Simulation summary

With harmonic transition-state theory on rev-vdW-DF2, we obtain for HI_ads + O_ads -> OH_ads + I_ads on NiSi(111) (mixed Ni/Si-terminated) (remark: this method missed its lab check on barriers) a log10 k_fwd (s⁻¹ per site, unit coverages) at 200 °C of 11.2, a log10 k_fwd (s⁻¹ per site, unit coverages) at 300 °C of 11.3, a log10 k_fwd (s⁻¹ per site, unit coverages) at 400 °C of 11.3 and a base-10 logarithm of the per-site reverse rate constant in s⁻¹ at 300 °C and unit coverages of 0.0.
With HSE06, we obtain for normal O site near the interface of an amorphous SiO2 film on amorphous InGaZnO4 (model 2) (1.3 Å into the amorphous InGaZnO4 from interface 2, total charge +1, reaction: O-H → H on another O, sought towards the channel's middle) (remark: one path at one site in one model; not checked against measurements) an activation energy of the forward reaction of 1.36 eV, a reverse reaction barrier of 0.33 eV and a reaction energy ΔEr (EFS − EIS) of 1.03 eV.
With transition-state theory on ωB97M-V//r2SCAN+rVV10, we obtain for the reaction O-H* + Hf(OtBu)4 → O-Hf(OtBu)3* + tBuOH (Hf(OtBu)4 = tetrakis(tert-butoxo)hafnium) at a full inhibitor layer of bis(dimethylamino)dimethylsilane (bound by SiMe2(NMe2)2 + H* → SiC4H12N* + C2H7N; 1.7 per nm²) on amorphous HfO2 film surface with an areal OH density of 6.7/nm² (A = 1.19 nm², P = 10 Pa) (remark: not checked against measurements; a higher saddle may lie on the way; a surface atom is drawn up, over an unknown barrier; an unconfirmed saddle; one patch of a glass that a learned potential made; with estimated vibrations) a decadic logarithm of the reverse reaction rate constant, k in s⁻¹, at 250 °C of 11.6 and a base-10 logarithm of the reactive sticking coefficient, 250 °C of -13.1.
Calculations on the reaction [C5H4N]* + Mo(CO)6 → [C5H4N]Mo(CO)5* + CO at a full inhibitor layer of pyridine (bound by pyridine → C5H4N* + ½ H2; 4.7 per nm²) on bare W(110) (1.48 nm² cell) with r2SCAN+rVV10 yield a length of the reacting Mo–N bond in the transition-state structure of 2.89 Å and a length of the reacting Mo–C bond in the transition-state structure of 2.83 Å.
Calculations on the reaction Ru(CH3)Cp(CO)2* → RuCp(CO)2* + CH3* on Ru(0001) with rev-vdW-DF2 (remark: this method missed its lab check; it probably has a faster way to split) yield a reaction barrier measured from the adsorbed reactant of 0.43 eV and a transition-state energy relative to the gas-phase reactant of -2.40 eV.
With r2SCAN, we obtain for an In atom (bonded to 5 O; 2.90 Å from the defect) at interstitial H (charge -1; as a hydroxyl; nearest metals Ga at 2.4 Å, In at 2.7 Å, In at 2.9 Å, Zn at 2.9 Å and In at 3.1 Å) in amorphous phase of In-Ga-Zn-O with 2:1:1 cation stoichiometry (remark: such values missed their lab check, which had only other elements; a learned potential made the glass; the structure isn't a minimum in HSE06; it may ionize in a larger cell; metals trap two of the electrons, and in HSE06 such forms are almost never as stable as charge +1; includes a lasting rearrangement of the glass; the sign means little, as η is near 1) a ¹¹⁵In C_Q of -121 MHz and a quadrupolar asymmetry of 0.91.
With r2SCAN+rVV10, we obtain for isolated K atom on defective free-standing ML InSe (one V_Se, upper face) (remark: this method missed its lab check) an Eb at the lowest-energy site, relative to the free atom (positive = bound) of 2.50 eV, a transition-state energy for penetration relative to the free atom of 0.85 eV, a formation energy at the most stable site, referenced to bulk K of -1.58 eV, a saddle-point energy for K permeation through the sheet, relative to bulk K of 1.77 eV, a most favorable site energy, adatom on the perfect sheet as reference of -0.83 eV and a saddle-point energy for permeation through the sheet, relative to an adatom on the pristine sheet of 2.52 eV.
With PBE0-D3(BJ)//ωB97X-D3(BJ), we obtain for the gas-phase dissociative ionization e⁻ + La(vinyl)Cl2 → LaCl2⁺ + C2H3 + 2 e⁻ (remark: not checked against measurements) a thermodynamic threshold (T = 0 K) of 9.26 eV.
With LAK on r2SCAN geometries, we obtain for an O atom (bonded to 2 In and 1 Ga; 3.13 Å from the defect) at an O vacancy holding one H (charge +1; as H on metal; the missing O was bonded to 3 In; nearest metals In at 2.0 Å, In at 2.0 Å, In at 2.2 Å, Ga at 3.5 Å and Zn at 3.7 Å) in amorphous phase of In-Ga-Zn-O with 3:1:2 cation stoichiometry (remark: such values missed their lab check; a learned potential made the glass) a C_Q(¹⁷O) of 4.86 MHz.
With transition-state theory on rev-vdW-DF2//r2SCAN+rVV10, we obtain for the ligand transfer F* + SiCl4 → Cl* + SiFCl3, which hands Cl to a top Al atom (originally bonded to 3 O and 3 F) on fluorinated α-Al2O3(0001), with 15.3 F per nm² (1.37 nm² cell) (remark: r2SCAN+rVV10 missed its lab check on barriers; a higher saddle may lie on the way; a surface atom is also pulled from its site) a log10 of the rate in s⁻¹ at which a free site reacts over the barrier with the gas at 1 Torr, 150 °C of -30.2, a log10 of the rate in s⁻¹ at which a free site reacts over the barrier with the gas at 1 Torr, 250 °C of -24.1, a log10 of the rate in s⁻¹ at which a free site reacts over the barrier with the gas at 1 Torr, 350 °C of -19.9, a log10 of the kinetic constant in s⁻¹ for the adsorbed molecule passing over the barrier at 150 °C of -21.9, a log10 of the kinetic constant in s⁻¹ for the adsorbed molecule passing over the barrier at 250 °C of -15.4 and a log10 of the kinetic constant in s⁻¹ for the adsorbed molecule passing over the barrier at 350 °C of -10.9.
Calculations on gaseous GeEtCl3 (name: trichloro(ethyl)germane) with B2GP-PLYP-D3(BJ)//ωB97X-D3(BJ) (remark: not checked against measurements) yield an IE_v of 10.97 eV, an adiabatic IP of 10.14 eV, an EA (adiabatic) of 1.18 eV and a VDE of the anion of 3.02 eV.
With r2SCAN on r2SCAN+rVV10 geometries, we obtain for a surface Ti atom (bonded to 5 O, and to N of the adsorbate; 0.8 Å below the adsorbate-free surface's top heavy atom; one of 2 alike) beside the adsorbed product of the step Hf(NMe2)4 → Hf(NMe2)3* + NMe2* on TiO2(101) (anatase, clean surface) (adsorbed at a surface density of 0.86 × 10¹⁴ per cm²) (remark: the product may have lower forms; less sure, as electrons probably drifted into a level that the hole pulls down) a net Bader charge of the core-ionized titanium atom, core-hole charge included of 2.01 e.